[GGA-PBEsol] Al substituting for Si at the coincidence interface of tetragonal MoSi2(110) with Ti-terminated TiN(111), one solute atom per 0.71 nm², matched at 4:9 surface cells, rotated by 0.1°, TiN strained by 0.9% and 0.6% (remark: the same calculation in r2SCAN missed its lab check; an idealized interface, with no sites tried inside the TiN; the conductor would break within itself first): Rice-Wang embrittlement energy per solute atom, signed negative for embrittlers and positive for cohesion enhancers, solute ending up on the TiN fracture surface = 1.34 eV
[r²SCAN] S at the Σ27 (115)[1-10] symmetric tilt grain boundary in fcc Cu, one solute atom per 1.00 nm² (remark: only its sign was checked against measurements; the fracture surfaces are metastable): change in Griffith work of interfacial separation per solute atom (Rice-Wang, negative if embrittling), solute at the energetically preferred site on either fracture surface = -2.45 eV, change in the Griffith work of interfacial separation due to the solute (most stable site on either fracture surface) = -0.39 J/m²
[GGA-PBEsol] Ti segregated to the coincidence interface between Mo(001) and TiN(001), one solute atom per 0.79 nm², matched at 8:9 surface cells, rotated by 45°, TiN strained by -0.7% and -0.7% (remark: the same calculation in r2SCAN missed its lab check; an idealized interface, with no sites tried inside the TiN): Rice-Wang embrittlement energy per solute atom, signed negative for embrittlers and positive for cohesion enhancers, solute ending up on the TiN fracture surface = 3.66 eV
[r²SCAN] Cl substituting for Ti at the (131) twin boundary in C54 TiSi2, one solute atom per 0.73 nm², with a the shortest axis and c the longest (remark: not checked against measurements; a lower, rearranged form isn't counted): change in ideal work of separation per segregant atom, Rice-Wang thermodynamic model, segregant remaining at its as-fractured site (negative if embrittling) = -4.17 eV, areal change in separation energy caused by the solute, with no solute rearrangement to other sites on the fracture surface = -0.91 J/m², segregation energy at the free surface without solute redistribution after cleavage, zero at a substitutional site in bulk TiSi2 (negative = segregates) = -5.40 eV
[RPBE] Cl at the Σ13 (510)[001] symmetric tilt grain boundary in bcc Mo, one solute atom per 0.76 nm² (remark: only its sign in r2SCAN was checked against measurements): change in ideal work of separation per segregant atom, Rice-Wang thermodynamic model, segregant remaining at its as-fractured site (negative if embrittling) = -3.41 eV
[GGA-PBEsol] Cl substituting for Cu at the coincidence interface of Al-terminated θ-CuAl2(001) with O-terminated α-quartz SiO2(0001), one solute atom per 1.08 nm², matched at 3:5 surface cells, rotated by 15°, SiO2 strained by 3.5% and -0.4% (remark: the same calculation in r2SCAN missed its lab check; an idealized interface, with no sites tried inside the SiO2; the partner has distorted; a lower structure may exist; the conductor would break within itself first; the fracture surfaces are metastable; the bare oxygen-rich face may have a lower form): Rice-Wang embrittlement energy per solute atom, signed negative for embrittlers and positive for cohesion enhancers, solute ending up on the CuAl2 fracture surface = 0.01 eV
[RPBE] hcp Ru (20-21)[1-210] symmetric tilt grain boundary containing Zn, one solute atom per 0.72 nm² (remark: only its sign in r2SCAN was checked against measurements): change in ideal work of separation per segregant atom, Rice-Wang thermodynamic model, segregant remaining at its as-fractured site (negative if embrittling) = -0.74 eV
[r²SCAN] titanium at the commensurate interface between Cu(111) and the Ta-terminated (0001) surface of trigonal Ta2N, one solute atom per 0.72 nm², matched at 13:9 surface cells, rotated by 13.9°, Ta2N strained by -1.2% and -1.2% (remark: this method missed its lab check; an idealized interface, with no sites tried inside the Ta2N; the conductor would break within itself first): Rice-Wang change in cleavage work per impurity atom (negative when embrittling), impurity left on the Cu side of the cleaved interface = 0.22 eV, segregation-induced change in ideal work of fracture per unit area, solute ending up on the Cu fracture surface = 0.05 J/m²
[RPBE] S at the coincidence-site interface joining Ir(111) to TiN(001), one solute atom per 1.02 nm², matched at 16:11 surface cells, rotated by 4.3°, TiN strained by 3.6% and 0.3% (remark: the same calculation in r2SCAN missed its lab check; an idealized interface, with no sites tried inside the TiN): Rice-Wang change in cleavage work per impurity atom (negative when embrittling), impurity left on the Ir side of the cleaved interface = -3.35 eV
[RPBE] Mg substituting for Ni at the Σ3 (112)[1-10] symmetric tilt grain boundary in CsCl-type NiAl, one solute atom per 0.80 nm² (remark: not checked against measurements): change in Griffith work of interfacial separation per solute atom (Rice-Wang, negative if embrittling), solute at the energetically preferred site on either fracture surface = -1.53 eV
[r²SCAN] Cl substituting for Cu at the (101)[010] symmetric tilt grain boundary in θ-CuAl2, one solute atom per 0.92 nm² (remark: not checked against measurements; a lower structure of the clean boundary exists): change in Griffith work of interfacial separation per solute atom (Rice-Wang, negative if embrittling), solute at the energetically preferred site on either fracture surface = -2.85 eV, change in the Griffith work of interfacial separation due to the solute (most stable site on either fracture surface) = -0.50 J/m², solute segregation energy to the free surface of CuAl2, substitutional bulk reference, most favourable site on either fracture surface (negative favours segregation) = -4.06 eV
[r²SCAN] interstitial F at the Σ5 (310)[001] symmetric tilt grain boundary in L12 Al3Sc, one solute atom per 1.06 nm² (remark: not checked against measurements): change in ideal work of separation per segregant atom, Rice-Wang thermodynamic model, segregant remaining at its as-fractured site (negative if embrittling) = -1.00 eV, areal change in separation energy caused by the solute, with no solute rearrangement to other sites on the fracture surface = -0.15 J/m², interstitial-solute surface segregation energy, bulk Al3Sc reference, as-cleaved solute position (negative for favorable segregation) = -2.47 eV
[RPBE] interstitial C at the coincidence interface of NiAl(110) with bcc Ta(110), one solute atom per 0.70 nm², matched at 2:3 surface cells, rotated by 0°, Ta strained by 0.1% and 0.1% (remark: the same calculation in r2SCAN missed its lab check; an idealized interface, with no sites tried inside the Ta; the conductor would break within itself first): Rice-Wang embrittlement energy per solute atom, signed negative for embrittlers and positive for cohesion enhancers, solute ending up on the NiAl fracture surface = 1.66 eV
[GGA-PBEsol] P in place of an interfacial Al atom in the Al3Sc(111)/Ru(0001) coincidence cell, one solute atom per 0.87 nm², matched at 3:13 surface cells, rotated by 16.1°, Ru strained by 2.7% and 2.7% (remark: the same calculation in r2SCAN missed its lab check; an idealized interface, with no sites tried inside the Ru; the conductor would break within itself first): Rice-Wang embrittlement energy per solute atom, signed negative for embrittlers and positive for cohesion enhancers, solute ending up on the Al3Sc fracture surface = -0.38 eV
[RPBE] O at the Ir/β-Si3N4 coincidence phase boundary, (111) plane of Ir against (0001) plane of β-Si3N4, one solute atom per 1.60 nm², matched at 25:3 surface cells, rotated by 30°, Si3N4 strained by 3.2% and 3.2% (remark: the same calculation in r2SCAN missed its lab check; an idealized interface, with no sites tried inside the Si3N4): Rice-Wang change in cleavage work per impurity atom (negative when embrittling), impurity left on the Ir side of the cleaved interface = -0.10 eV
[r²SCAN] Mg at the Σ11 (113)[1-10] symmetric tilt grain boundary in fcc Rh, one solute atom per 0.84 nm² (remark: only its sign was checked against measurements): change in Griffith work of interfacial separation per solute atom (Rice-Wang, negative if embrittling), solute at the energetically preferred site on either fracture surface = -0.69 eV, change in the Griffith work of interfacial separation due to the solute (most stable site on either fracture surface) = -0.13 J/m²
[r²SCAN] Cl substituting for Si at the coincidence interface of B20 CoSi(001) with Ta-terminated WC-type TaN(0001), one solute atom per 1.54 nm², matched at 8:21 surface cells, rotated by 0°, TaN strained by -0.5% and -1.5% (remark: this method missed its lab check; an idealized interface, with no sites tried inside the TaN; the host has moments that may be an artifact; the interface was relaxed in a higher electronic state; the conductor would break within itself first): Rice-Wang embrittlement energy per solute atom, signed negative for embrittlers and positive for cohesion enhancers, solute ending up on the CoSi fracture surface = -3.16 eV, change in Griffith work of interfacial separation due to the solute, per unit area, solute on the CoSi free surface after cleavage = -0.33 J/m²
[r²SCAN] Al substituting for Co at the coincidence interface of Si-terminated CoSi2(111) with N-terminated WC-type TaN(0001), one solute atom per 0.86 nm², matched at 7:12 surface cells, rotated by 10.9°, TaN strained by -2.2% and -2.2% (remark: this method missed its lab check; an idealized interface, with no sites tried inside the TaN; a lower structure may exist; the clean interface may be only metastable; the conductor would break within itself first; the fracture surfaces are metastable): Rice-Wang embrittlement energy per solute atom, signed negative for embrittlers and positive for cohesion enhancers, solute ending up on the CoSi2 fracture surface = 0.47 eV, change in Griffith work of interfacial separation due to the solute, per unit area, solute on the CoSi2 free surface after cleavage = 0.09 J/m²
[r²SCAN] Al at the coincidence interface of Cu(111) with Ta-terminated rock-salt TaN(111), one solute atom per 0.72 nm², matched at 13:9 surface cells, rotated by 13.9°, TaN strained by -2.3% and -2.3% (remark: this method missed its lab check; an idealized interface, with no sites tried inside the TaN; the partner has distorted; the conductor would break within itself first): Rice-Wang change in cleavage work per impurity atom (negative when embrittling), impurity left on the Cu side of the cleaved interface = 0.02 eV, segregation-induced change in ideal work of fracture per unit area, solute ending up on the Cu fracture surface = 0.00 J/m²
[RPBE] RhAl (CsCl prototype), Σ5 (310)[001] symmetric tilt GB, Mo on Rh site, one solute atom per 0.84 nm² (remark: not checked against measurements): change in ideal work of separation per segregant atom, Rice-Wang thermodynamic model, segregant remaining at its as-fractured site (negative if embrittling) = 1.28 eV
[GGA-PBEsol] carbon on Si sites in the B20 CoSi(001) / N-terminated TiN(111) coincidence interface, one solute atom per 1.15 nm², matched at 6:15 surface cells, rotated by 0°, TiN strained by 1.5% and -2.4% (remark: the same calculation in r2SCAN missed its lab check; an idealized interface, with no sites tried inside the TiN; the interface was relaxed in a higher electronic state): Rice-Wang embrittlement energy per solute atom, signed negative for embrittlers and positive for cohesion enhancers, solute ending up on the CoSi fracture surface = 0.10 eV
[GGA-PBEsol] F at the Mo/β-Si3N4 coincidence phase boundary, (110) plane of Mo against (0001) plane of β-Si3N4, one solute atom per 1.05 nm², matched at 15:2 surface cells, rotated by 19.5°, Si3N4 strained by 3.6% and 1.5% (remark: the same calculation in r2SCAN missed its lab check; an idealized interface, with no sites tried inside the Si3N4; a lower, rearranged form isn't counted; the fracture surfaces are metastable; includes a transfer of charge that parted faces wouldn't have): Rice-Wang embrittlement energy per solute atom, signed negative for embrittlers and positive for cohesion enhancers, solute ending up on the Si3N4 fracture surface = -2.12 eV
[RPBE] substitutional P on the Al site at the Σ3 (112)[1-10] symmetric tilt grain boundary of CsCl-type RuAl, one solute atom per 0.87 nm² (remark: not checked against measurements): change in Griffith work of interfacial separation per solute atom (Rice-Wang, negative if embrittling), solute at the energetically preferred site on either fracture surface = -0.97 eV
[r2SCAN+rVV10] S substituting for Si at the coincidence interface of C54 TiSi2(001) with two sheets of graphene, one solute atom per 0.59 nm², matched at 1:4 surface cells, rotated by 0.1°, graphene strained by -2.8% and -3.4%, with a the shortest axis and c the longest (remark: the same calculation in r2SCAN missed its lab check; an idealized interface, with no sites tried inside the graphene): Rice-Wang embrittlement energy per solute atom, signed negative for embrittlers and positive for cohesion enhancers, solute ending up on the TiSi2 fracture surface = -0.15 eV, change in Griffith work of interfacial separation due to the solute, per unit area, solute on the TiSi2 free surface after cleavage = -0.04 J/m²